DFT results

Crystal; Space group; System; Theory; Remark; Formation energy [eV]
In5GaN4As2; Cm; neutral Li interstitial, 24-atom cell, from the pure elements; MS1; doubtful: it includes the strain energy of another functional's geometry; 0.01